Computed values

formula, symmetry, case, theory, remark, result
single interstitial W atom in a-GeS2, -, "defect charge 0, ensemble average over cells", r2SCAN, a learned potential made the glass; a saddle is unconfirmed, Bader charge of W at the transition state of migration 1.54 e; saddle-point net spin moment for migration 0.0 μB; closest-atom distance from W in the transition-state configuration for migration 2.10 Å; network deformation energy of the glass in the activated state of the diffusion hop 6.68 eV
W(110) surface with a 1/2 ML (2×1) oxygen overlayer in threefold sites, -, "surface W atom (bonded to 2 O and 10 W, and to O of the adsorbate; 1.1 Å below the adsorbate-free surface's top heavy atom) beside the adsorbed product of the step H2O → OH* + H* (H2O dissociates at a bond to H), at a coverage of 0.88/nm²", r2SCAN on r2SCAN+rVV10 geometries, the product may have lower forms, Bader atomic charge q(W) in the electronic ground state 0.83 e; q_Bader(W) with the core hole (hole charge included) 0.29 e
2H-WSe2, -, "P–Mo complex (P_{Se}–Mo_{W}), 2H stacking, cell parameters taken from experiment, defect charge -1", r2SCAN, -, W Bader charge averaged over 2 atoms located 2.6 Å from the center of the defect 1.04 e; Se Bader charge averaged over 2 atoms located 2.6 Å from the center of the defect -0.54 e; Bader charge of one Se atom 2.7 Å from the defect center -0.54 e; Se Bader charge averaged over 4 atoms located 3.5 Å from the center of the defect -0.55 e; W Bader charge averaged over 2 atoms located 3.5 Å from the center of the defect 1.08 e; Se Bader charge averaged over 3 atoms located 4.2 Å from the center of the defect -0.55 e
Re, P6_3/mmc, "W replacing Re at the I2 fault, (0001) plane,", r2SCAN, -, "Q_Bader(W), site nearest the fault plane 0.60 e; nearest-neighbour distance of W at the site closest to the fault plane 2.752 Å; net atomic charge of W from Bader analysis, far from the fault 0.63 e; W nearest-neighbour distance far from the fault plane 2.766 Å; ΔV_rel at a site remote from the fault plane 1.4 Å³"
"bare cubic TaN(100), distorted", -, "W atom (in C12H30N4W; bonded to 4 N, and to N of the surface) of reacted W(NtBu)2(NMe2)2 (split into C10H24N3W (on N and Ta) and C2H6N (on Ta)), coverage 0.65 per nm²", r2SCAN on r2SCAN+rVV10 geometries, "the thin slab distorts; the surface is metastable, as it has a lower form; other products may be lower", Bader atomic charge q(W) in the electronic ground state 1.60 e; q_Bader(W) with the core hole (hole charge included) 1.24 e; gain in QTAIM electron population of the adsorbate due to the core hole (exaggerates the charge transfer) 1.07
NiSi2, Fm-3m, "vacancy-mediated W diffusion, replacing nickel, with a nickel-site vacancy as its partner", r2SCAN, -, Bader charge of W in the lowest-energy configuration -0.29 e; magnetic moment of the tungsten atom in the minimum-energy configuration 0 μB; ΔV_rel (ground state) 2.9 Å³; minimum W-Si distance in the ground state 2.43 Å
MoP, P-6m2, "vacancy-mediated W diffusion, replacing molybdenum, with a molybdenum-site vacancy as its partner", r2SCAN, a structure wasn't relaxed in its final electronic state, Bader charge of W in the lowest-energy configuration 0.95 e; magnetic moment of the tungsten atom in the minimum-energy configuration 0 μB; ΔV_rel (ground state) -2.7 Å³; minimum W-P distance in the ground state 2.40 Å
single interstitial W atom in a-Si2N2O, -, "in the +2 charge state, mean over the most stable site of each cell", r2SCAN, a learned potential made the glass; the guest binds to a flaw of the glass in some cells, net atomic charge of W from Bader analysis 1.79 e; total spin magnetic moment 1.3 μB
Ta2N, P-31m, W migration by the interstitial mechanism, r2SCAN, -, Bader charge of W in the lowest-energy configuration -1.05 e
hydroxylated MgO(111) surface with 13.1 bridging OH groups per nm², -, "W atom (in F5W; bonded to 5 F, and to O of the surface) of reacted WF6 (split into F5OW (with O from the slab, with no bond to the surface) and F (on Mg)), at a coverage of 1.09/nm²", r2SCAN on r2SCAN+rVV10 geometries, other products may be lower, Bader atomic charge q(W) in the electronic ground state 3.27 e